Calculated properties

HSEsol predicts that V2WCr3 in Cmmm has a calculated bandgap of 0.00 eV.